Computed values

MgPd2Zn (P4/mmm) by r²SCAN → minimum magnesium–palladium bond distance d_min 2.68 Å, minimum palladium–zinc bond distance d_min 2.68 Å